compound & symmetry & method & result \\
\hline
NbCa$_{2}$N$_{3}$ & Cmce, #64 & r2SCAN shifted to the HSE06 gap & n$_{∞}$ 2.45; high-frequency dielectric constant ε$_{∞}$ 6.01; index of refraction at 589 nm 2.61; long-wavelength Δn 0.129; Δn(589 nm) 0.106; Abbe value 11 \\
KRbH$_{2}$Cl$_{4}$ & I422, #97 & r2SCAN shifted to the HSE06 gap & n$_{∞}$ 1.61; high-frequency dielectric constant ε$_{∞}$ 2.58; index of refraction at 589 nm 1.62; long-wavelength Δn 0.109; Δn(589 nm) 0.117; Abbe value 47 \\
RuCuF$_{6}$ & P$\bar{1}$, #2 & r2SCAN shifted to the HSE06 gap & n$_{∞}$ 2.02; high-frequency dielectric constant ε$_{∞}$ 4.07; index of refraction at 589 nm 2.31; long-wavelength Δn 0.252; Δn(589 nm) 0.490; direct-transition absorption onset at α = 1 × 10⁴ cm⁻¹ 2.55 eV \\
CoSb$_{3}$P$_{6}$O$_{24}$ & P1, #1 & r2SCAN+U shifted to the HSE06 gap & n$_{∞}$ 1.68; high-frequency dielectric constant ε$_{∞}$ 2.82; index of refraction at 589 nm 1.71; long-wavelength Δn 0.031; Δn(589 nm) 0.041; Abbe value 31 \\
CaMn5Br12 & C2/m & r2SCAN+U+rVV10 shifted to the HSE06 gap & n$_{∞}$ 1.92; high-frequency dielectric constant ε$_{∞}$ 3.68; index of refraction at 589 nm 1.96; long-wavelength Δn 0.040; Δn(589 nm) 0.044; Abbe value 30 \\
Rb3AgNp2O9 & P-3m1 & r2SCAN shifted to the HSE06 gap + SOC & n$_{∞}$ 2.26; high-frequency dielectric constant ε$_{∞}$ 5.12; index of refraction at 589 nm 2.58; long-wavelength Δn 0.047; Δn(589 nm) 0.226; direct-transition absorption onset at α = 1 × 10⁴ cm⁻¹ 1.97 eV \\
RbAtF & I4/mmm, #139 & r2SCAN+rVV10 shifted to the HSE06 gap & n$_{∞}$ 1.94; high-frequency dielectric constant ε$_{∞}$ 3.76; index of refraction at 589 nm 2.06; long-wavelength Δn 0.553; Δn(589 nm) 0.641; direct-transition absorption onset at α = 1 × 10⁴ cm⁻¹ 2.06 eV \\
SnTiK$_{2}$O$_{4}$ & Pmmn, #59 & r2SCAN shifted to the HSE06 gap & n$_{∞}$ 1.93; high-frequency dielectric constant ε$_{∞}$ 3.73; index of refraction at 589 nm 2.00; long-wavelength Δn 0.129; Δn(589 nm) 0.148; Abbe value 19 \\